[r2SCAN on HSE06 geometries] monoclinic zirconium(IV) oxide, C_O-Nb_Zr pair, charge -2, spin 1/2, on the O site with 4 Zr at a mean 2.21 Å, about C1 symmetry, nucleus: O with 3 Zr at 2.13 to 2.17 Å and 1 Nb at 2.33 Å, 2.33 Å from the atom with the most spin (remark: in a test radical the isotropic part was over 25% off the all-electron value): isotropic ¹⁷O hyperfine coupling a = -4.14 MHz, axial ¹⁷O hyperfine coupling b (A∥ = a + 2b) = -1.77 MHz
[r2SCAN+rVV10] OH-terminated α-cristobalite SiO2(101) with 4.9 single Si-OH groups per nm², band of the torsion of OH bonded to Si (mixed with the antisymmetric Si-O stretch of O bonded to two Si; one mode per cell) at the reacting site after the step O-H* + SiMe3(NC4H8) → O-SiMe2(NC4H8)* + CH4, slab model with a cell area of 1.6 nm² (remark: not checked against measurements; the product may have lower forms): infrared intensity (per cell, field normal to the surface) = 120 km/mol
[r2SCAN] antipolar o-HfO2 (Pbca) with Ti substituted at 6.25% of the cation sites, in-plane lattice fixed to the polar phase's (001) plane at +1% biaxial strain, most stable orientation of this phase, one Hf30Ti2O64 special quasirandom structure (remark: not checked against measurements): energy relative to the polar Pca21 film = -10.6 meV per formula unit
[r2SCAN] amorphous indium-gallium oxide (1:1 In:Ga), In atom (bonded to 5 O; to 6 O without the defect; 2.45 Å from the defect) at an O vacancy (charge +2; the missing O was bonded to 2 In and 2 Ga; nearest metals Ga at 2.0 Å, Ga at 2.1 Å, In at 2.4 Å, In at 2.5 Å and Ga at 3.2 Å) (remark: not checked against measurements; a learned potential made the glass; without the cell's charged background, about 0.2 eV higher per unit of positive charge; with the core hole its sign may differ): initial-state In 1s binding-energy shift (relative to its element's mean in the defect-free film) = -0.08 eV, initial-state In 1s binding-energy shift (relative to the same atom without the defect) = -0.03 eV
[binary-encounter-Bethe (BEB) theory on G0W0 levels//ωB97X-D3(BJ)] gaseous SnCl3Br, name: bromotrichlorotin (remark: this method missed its lab check): peak total electron-impact ionization cross section = 17.2 Å²
[ωB97M-V//ωB97X-D3(BJ)] reactant complex (RC) of the protolysis Ga(C2H5)F2(g) + HF(g) → GaF3(g) + C2H6(g), singlet spin state (remark: not checked against measurements): enthalpy at 298 K relative to the separated reactants = -47.8 kJ/mol
[HSE06 on r2SCAN geometries] amorphous InGaZnO_x (In/Ga/Zn molar ratio 4/1/1), In atom (bonded to 6 O; 2.47 Å from the defect) at an O vacancy (charge +2; the missing O was bonded to 4 In; nearest metals In at 2.0 Å, In at 2.3 Å, In at 2.5 Å, In at 2.6 Å and In at 3.1 Å) (remark: such values missed their lab check, which had only other elements; a learned potential made the glass; includes a lasting rearrangement of the glass): quadrupole coupling C_Q of ¹¹⁵In = 313 MHz
[r2SCAN] Mn at the bcc Mo Σ11 (332)[1-10] symmetric tilt boundary, 0.93 nm² per solute atom (remark: only its sign was checked against measurements): Rice-Wang change in the work of separation per solute atom (negative if embrittling) (solute at its most stable site on either fracture surface) = -0.45 eV, change in the work of separation per area (solute at its most stable site on either fracture surface) = -0.08 J/m²
[HSE06 on r2SCAN geometries] amorphous indium-gallium oxide (1:2 In:Ga), O atom (bonded to 1 In and 3 Ga; 2.62 Å from the defect) at interstitial H (charge +1; as a hydroxyl; nearest metals Ga at 2.3 Å, In at 2.4 Å, In at 2.6 Å, Ga at 2.7 Å and In at 2.9 Å) (remark: such values missed their lab check; a learned potential made the glass): quadrupole coupling C_Q of ¹⁷O = 2.08 MHz
[HSE06] H_i in the interfacial region of HfSiO4 on Si(001), 0.2 Å into the amorphous HfSiO4 from interface 2, the lower (001) face of Si against HfSiO4, bonded to 2 Si at charge +1, bonded to 1 Si at charge -1 (remark: one site in one model; this method missed its lab check): effective correlation energy U (charge 0) = 0.24 eV
[PBE0-D3(BJ)/SMD//B3LYP-D4] the aqueous cleavage of the Si-O bond of Si(OSiH3)F2-OSiH3 (a cluster model of SiO2) by water, 4 further explicit waters, in pure water, associative path (remark: this method missed its lab check): Gibbs energy barrier at 25 °C (largest rise from the reactants or any minimum reached first) = 50.3 kJ/mol, log10 of the Eyring rate per bond in s⁻¹ (25 °C, in pure water) = 4.0
[r2SCAN+rVV10] Si(111), with one OH on each top Si atom, band of the Si-O stretch of OH bonded to Si (the higher in wavenumber of 2 such; one mode per cell) at the reacting site before the step O-H* + HfCl4 → O-HfCl3* + HCl, 1.2 nm² cell (remark: not checked against measurements; an idealized termination): infrared intensity (per cell, field normal to the surface) = 320 km/mol
[LDA] polar Pca2₁ ZrO2 with cation-site fractions of 6.25% Zn and 6.25% W, relaxed lattice parameters and positions (zero stress), one Zr28Zn2W2O64 SQS, no configurational averaging (remark: not checked against measurements): lattice constant a = 5.202 Å, lattice constant b = 4.993 Å, lattice constant c = 5.018 Å
[r2SCAN+rVV10] pristine (0001) facet of β-phase Si3N4, N atom (in C8H21N2Si; bonded to 2 C and Si, and to Si of the surface) of reacted SiH2(NEt2)2 (split into C8H21N2Si (on N and Si) and H (on Si)), at a coverage of 0.67/nm² (remark: the surface is metastable, as it has a lower form; other products may be lower): shortest bond length N-C = 1.52 Å, longest bond length N-C = 1.54 Å, bond length N-Si = 1.86 Å, bond length N-Si (to the surface) = 1.95 Å, height above the adsorbate-free surface's top heavy atom = 1.5 Å
[HSE06] V_Al near the SiO2/Al0.25Ga0.75N interface on the polar faces of Al0.25Ga0.75N, 0.6 Å into the Al0.25Ga0.75N from interface 1, the metal face, (0001), of Al0.25Ga0.75N against SiO2, at a site bonded to 3 N + 1 O (remark: one site in one model; a metastable level; a broken-symmetry spin state; this method missed its lab check): vertical level above valence band of Al0.25Ga0.75N (charge 0 to -1) = 1.98 eV, relaxation energy after the vertical transition (charge 0 to -1) = 0.71 eV, vertical level above valence band of Al0.25Ga0.75N (charge -1 to 0) = 0.50 eV, relaxation energy after the vertical transition (charge -1 to 0) = 0.78 eV, mass-weighted displacement ΔQ between the charge states (0/-1) = 2.6 amu^½ Å
[r2SCAN] amorphous In-Ga-Zn oxide (In:Ga:Zn = 1:2:1), In atom (bonded to 5 O and 1 H; to 5 O without the defect; 1.87 Å from the defect) at an O vacancy holding one H (charge +1; as H on metal; the missing O was bonded to 1 In and 2 Zn; nearest metals Zn at 1.9 Å, In at 1.9 Å, Zn at 1.9 Å, Ga at 3.5 Å and Ga at 3.7 Å) (remark: such values missed their lab check, which had only other elements; a learned potential made the glass; includes a lasting rearrangement of the glass; the sign means little, as η is near 1): quadrupole coupling C_Q of ¹¹⁵In = 139 MHz, field-gradient asymmetry η = 0.90
[HISS] interstitial-type O defect near the boundary of non-crystalline Al2O3 on non-crystalline SiO2, 2.0 Å from interface 1 in a-Al2O3, coordinated by 1 Al and 1 O in the +1 charge state and by 3 Al in the -2 charge state (remark: one site in one model; shallow levels aren't counted; includes a wider rearrangement of the stack; its depth differs with its charge): stable charge with the Fermi level at the VBM of amorphous Al2O3 = 1 e, stable charge with the Fermi level at the CBM of amorphous Al2O3 = -2 e
[r2SCAN] amorphous InGaZnO_x (In/Ga/Zn molar ratio 1/1/2), Ga atom (with a share of the trapped electrons; neighbours O at 1.87, 1.93 and 1.93 Å; nearest metal Zn at 2.58 Å; 1.62 Å from the defect) at an O vacancy (charge 0; the missing O was bonded to 1 Ga and 2 Zn; nearest metals Zn at 1.6 Å, Ga at 1.6 Å, Zn at 2.1 Å, Zn at 3.3 Å and Ga at 3.3 Å) (remark: a learned potential made the glass; includes a lasting rearrangement of the glass): gain of s electrons in the atom's sphere (relative to the same atom without the defect) = 0.10
[PBEsol ΔSCF on r2SCAN+rVV10 geometries] amorphous Ta2O5 with 4.7 OH groups/nm², Ta atom (in Cl4Ta; bonded to 4 Cl, and to O of the surface) of the adsorbed product of the step O-H* + TaCl5 → O-TaCl4* + HCl, at a coverage of 0.79/nm² (remark: its lab check passed, but had no case like this; one small patch, and a learned potential made the glass; the surface is metastable, as it has a lower form; its calibration, in a metal, may not carry over; the product may have lower forms; less sure for a transition metal in a compound): core-level Ta 4f7/2 binding energy (from the vacuum level of the adsorbate-free surface, calibrated to one measured line) = 30.78 eV
[LAK on r2SCAN geometries] amorphous InGaZnO_x (In/Ga/Zn molar ratio 10/1/1), Zn atom (bonded to 5 O; to 4 O without the defect; 3.98 Å from the defect) at interstitial H (charge -1; as H on metal; nearest metals In at 1.9 Å, In at 2.1 Å, Ga at 2.3 Å, Ga at 2.6 Å and In at 2.8 Å) (remark: such values missed their lab check; a learned potential made the glass; usually not the lowest form at this charge): quadrupole coupling C_Q of ⁶⁷Zn = 23.6 MHz
[RPBE//r2SCAN+rVV10] 26.5 O per nm² adsorbed on fully H-capped Ge(110) (one H on every topmost Ge), reaction O(g) → O(surface), in-plane supercell area: 1.36 nm2 (remark: r2SCAN+rVV10 missed its lab check on metals; a rebuilt layer, which a real surface needn't reach): mean reaction energy (from zero up to this coverage) = -5.04 eV
[ωB97M-V/SMD//B3LYP-D4] the first transition state in the aqueous cleavage of the Si-Si bond of SiH3-SiH3 (a cluster model of silicon) by OH⁻, 4 further explicit waters, etchant at 1 mol/L, associative path; at this point: Si-O forms: Si-Si Wiberg bond order (bond to the leaving group) = 1, intrinsic atomic orbital charge on the central Si = 0.45 e, intrinsic atomic orbital charge on the leaving Si = 0.37 e, Si-O Wiberg bond order (forming bond) = 0.17
[PBEsol ΔSCF on r2SCAN+rVV10 geometries] hydroxylated (0001) surface of α-Al2O3 with a bridging OH density of 15.3 nm⁻², Ta atom (in a molecule with no bond to the surface; bonded to 5 N) of intact adsorbed Ta(NMe2)5, at a coverage of 0.73/nm² (remark: its lab check passed, but had no case like this; its calibration, in a metal, may not carry over; less sure for a transition metal in a compound): core-level Ta 4f7/2 binding energy (from the vacuum level of the adsorbate-free surface, calibrated to one measured line) = 28.20 eV
[HSE06 ΔSCF on r2SCAN+rVV10 geometries] bare (101) surface of anatase TiO2, Cl atom (bonded to H, and to Ti of the surface; donating an H bond to O) of intact adsorbed HCl, at a coverage of 0.86/nm² (remark: not checked against measurements): core-level Cl 2p3/2 binding-energy shift (relative to Cl bonded to H in gaseous HCl) = -1.70 eV